First-principles data

substitutional B on Si sites at the (131) twin boundary of C54-TiSi2, one solute atom per 0.73 nm², with a the shortest axis and c the longest by RPBE (remark: not checked against measurements) → minimum segregation energy over all sites, relative to a substitutional site in bulk TiSi2 (negative if bound) -0.92 eV